DFT results

1. AgCdHgBSe4 (I-4, no. 82): r²SCAN directionally averaged hole effective mass (harmonic mean) 0.141 m_0, Hill-averaged shear modulus G_H 18.91 GPa, aggregate Young's modulus Y (VRH) 51.44 GPa, elastic constant C11 79.53 GPa, elastic constant C12 51.58 GPa, elastic constant C13 52.91 GPa
2. In2TiF6 (C2/m, no. 12): r²SCAN (remark: doubtful: it relaxed to a cell whose proportions differ from the given one's by over 8%) directionally averaged hole effective mass (harmonic mean) 0.720 m_0, Hill-averaged shear modulus G_H 5.87 GPa, aggregate Young's modulus Y (VRH) 15.22 GPa, polycrystalline Poisson's ratio ν (Hill average) 0.296, longitudinal wave velocity of the polycrystalline aggregate 2.248 km s⁻¹
3. Ag2CdSiS3Te (Cm, no. 8): GGA-PBEsol directionally averaged hole effective mass (harmonic mean) 0.686 m_0, Hill-averaged shear modulus G_H 16.83 GPa, aggregate Young's modulus Y (VRH) 45.79 GPa, polycrystalline Poisson's ratio ν (Hill average) 0.360, longitudinal wave velocity of the polycrystalline aggregate 3.868 km s⁻¹
4. ZrBrCl (P21/m), sheet, 1 layer: rVV10 directionally averaged hole effective mass (harmonic mean) 1.004 m_0
5. ZnIn2Se2S2 (Cmm2): GGA-PBEsol directionally averaged hole effective mass (harmonic mean) 0.304 m_0, Hill-averaged shear modulus G_H 21.54 GPa, aggregate Young's modulus Y (VRH) 55.03 GPa, maximum zone-centre vibrational frequency of the computational cell 309.4 1/cm, enthalpy of mixing ΔH_mix from the P-42m end members ZnIn2Se4 and ZnIn2S4 2.562 meV atom⁻¹, polycrystalline Poisson's ratio ν (Hill average) 0.277
6. CuZnCdInS4 (I-4, no. 82): vdW-DF3-opt1 directionally averaged hole effective mass (harmonic mean) 0.295 m_0, enthalpy of mixing ΔH_mix from the I-42m end members CuCd2InS4 and CuZn2InS4 -0.209 meV atom⁻¹
7. Mg2TaN3 (C2/m, no. 12): r²SCAN directionally averaged hole effective mass (harmonic mean) 0.518 m_0
8. Li3Tl2Br5 (C2/m, no. 12): GGA-PBEsol directionally averaged hole effective mass (harmonic mean) 0.627 m_0, Hill-averaged shear modulus G_H 8.40 GPa, aggregate Young's modulus Y (VRH) 22.13 GPa, polycrystalline Poisson's ratio ν (Hill average) 0.318, longitudinal wave velocity of the polycrystalline aggregate 2.465 km s⁻¹
9. Cd2HgC3N6 (C2/m, no. 12): SCAN+rVV10 (remark: doubtful) directionally averaged hole effective mass (harmonic mean) 0.763 m_0
10. Sc2Te3 (R-3): r2SCAN+SOC (remark: doubtful: the gap is so narrow that the bands may be inverted) directionally averaged hole effective mass (harmonic mean) 0.168 m_0
11. ScBi2S4Cl (C2/m, no. 12): GGA-PBEsol (remark: doubtful: it relaxed to a cell whose proportions differ from the given one's by over 8%) directionally averaged hole effective mass (harmonic mean) 0.627 m_0, Hill-averaged shear modulus G_H 31.68 GPa, aggregate Young's modulus Y (VRH) 79.17 GPa, polycrystalline Poisson's ratio ν (Hill average) 0.250, longitudinal wave velocity of the polycrystalline aggregate 4.028 km s⁻¹
12. Cr3CoTe4Br4 (P1, no. 1): rVV10 directionally averaged hole effective mass (harmonic mean) 0.886 m_0, largest on-site spin moment 3.061 μ_B, enthalpy of mixing ΔH_mix from the C2/m end members CoTeBr and CrTeBr 17.94 meV atom⁻¹
13. Ag2PbMnCl6 (R-3, no. 148): r²SCAN directionally averaged hole effective mass (harmonic mean) 0.960 m_0, largest on-site spin moment 4.569 μ_B
14. CoSb2O3Br2 (P-1): rVV10 (remark: not the ground state; doubtful) directionally averaged hole effective mass (harmonic mean) 3.241 m_0
15. Ba2PN3 (P-1): r2SCAN+D3(BJ)-ATM+SOC (remark: doubtful) directionally averaged hole effective mass (harmonic mean) 1.730 m_0
16. Se3S5 (P1, no. 1): HSE03 (remark: doubtful) directionally averaged hole effective mass (harmonic mean) 0.872 m_0
17. SrAu2SnS4 (I222): LDA directionally averaged hole effective mass (harmonic mean) 0.666 m_0
18. LiBaSr3Bi3O12 (R-3m): GGA-PBEsol directionally averaged hole effective mass (harmonic mean) 1.211 m_0
19. BaTa2Se6 (C2/m): GGA-PBEsol directionally averaged hole effective mass (harmonic mean) 0.293 m_0
20. Ba3SrBi2S (Immm, no. 71): LDA (remark: doubtful) directionally averaged hole effective mass (harmonic mean) 0.417 m_0
21. HfSeH2 (R-3m), sheet, 2 layers: TASK directionally averaged hole effective mass (harmonic mean) 0.433 m_0
22. Mg2MnI3Br3 (P1): LAK (remark: doubtful) directionally averaged hole effective mass (harmonic mean) 1.021 m_0
23. AlGeP (P3m1, no. 156): GGA-PBEsol directionally averaged hole effective mass (harmonic mean) 0.159 m_0, Hill-averaged shear modulus G_H 46.46 GPa, aggregate Young's modulus Y (VRH) 116.8 GPa, elastic constant C11 151.3 GPa, elastic constant C12 49.53 GPa
24. YSc3Rh4Te4 (P-43m, no. 215): SCAN directionally averaged hole effective mass (harmonic mean) 0.167 m_0